Simulation summary

With HSE06+D3(BJ), we obtain for the nitrogen vacancy (V_N) close to the interface of single-layer WSe₂ with h-BN (1.9 Å into the h-BN from interface 1, at a site bonded to 3 B) (remark: one site in one model; this method missed its lab check) an a_iso (11B, atom with the most spin, q = 0) of 261.9 MHz.